First-principles data

Task: estimate the PBE+D3(BJ) result for trigonal GaIn3Se3Te (P3m1) (+2% uniaxial strain along [11-20]) (remark: doubtful: the gap is so narrow that the bands may be crossed or inverted).
Answer: calculated smallest direct gap 0.140 eV

Task: estimate the AM05 result for monoclinic MgN4Si2Zn (Pc) (at 20 GPa).
Answer: calculated smallest direct gap 4.791 eV

Task: estimate the hybrid DFT (HSE06) result for Cd3S2Te (P3m1).
Answer: calculated smallest direct gap 0.692 eV

Q: What does WC give for orthorhombic AlGaPSb (Pmm2)?
A: The calculated smallest direct gap is 0.311 eV.